rev-vdW-DF2 run on hcp lanthanum metal finished: density of states within about 0.2 eV of the Fermi level = 1.844 states/eV per atom, mean Fermi velocity = 3.685 10⁵ m/s
GGA-PBEsol run on hexagonal close-packed elemental ruthenium (10-10), film thickness 11.8 Å finished: density of states within about 0.2 eV of the Fermi level = 1.198 states/eV per atom
DFT-LDA run on pyrite-type palladium diarsenide, neutral oxygen interstitial defect (O_i), in the palladium-rich limit, using a cell of 24 atoms (remark: doubtful) finished: defect formation energy = -0.08 eV
HSE06@PBE run on SnMgO2 (P21/m), (010) surface, 5.3 Å film finished: ionization potential = 5.18 eV
r²SCAN+D3(BJ) run on demicheleite-(Br) (bismuth thiobromide), neutral sulfur antisite on the bromine site (SBr), relative to the pure elements, supercell of 24 atoms finished: defect formation energy = 2.21 eV
DFT-LDA run on Ti2CO2 (I-4m2), phosphorus substitutional on carbon (PC), 1 out of 5 (remark: doubtful) finished: net spin moment of the cell = 0.000 μB, largest spin moment on one atom = 0.000 μB
GGA-PBEsol run on CaZn2Sb2 (P-3m1) finished: density of states within about 0.4 eV of the Fermi level = 0.067 states/eV per atom
PET-MAD-S 1.6 (machine-learned potential) run on WGeSi (Cm), neutral silicon monovacancy (VSi) (next to 5 Ge and 5 W), relative to the pure elements, supercell of 36 atoms finished: defect formation energy = 1.20 eV
DFT-LDA run on MgZnO2 (11-20) (P-6m2), film thickness 7.0 Å finished: surface energy = 1.51 J/m²
PET-OMat-S (machine-learned potential) run on YCoGa5 (P4/mmm), palladium substitutional on cobalt (PdCo), 1 out of 4 finished: substitution energy = -0.39 eV
GGA-PBEsol run on TiCo2Be (Fm-3m) (remark: doubtful) finished: density of states within about 0.2 eV of the Fermi level = 0.171 states/eV per atom
r²SCAN run on tungsten(IV) sulfide, sheet finished: ionization potential = 5.92 eV
HSE run on C (Fd-3m), (111) surface, 12.3 Å film, hydrogen-capped finished: electron affinity = 0.85 eV
GGA-PBEsol run on LiAg3 (P63/mmc), neutral silver interstitial (Ag_i), biaxial ε_∥ = +3% on (0001), 24 atoms/cell finished: largest shift of a host atom = 2.666 Å
GGA-PBE run on cobalt metal, (0001) film, ca. 14 Å thick finished: lattice constant a = 2.496 Å, mean distance to the nearest neighbour = 2.444 Å, height between the outermost atoms = 12.01 Å
PET-MAD-S 1.6+D3(BJ) (machine-learned potential) run on chalcopyrite copper indium disulfide (110) (I-42d), film thickness 7.9 Å finished: surface energy = 0.68 J/m²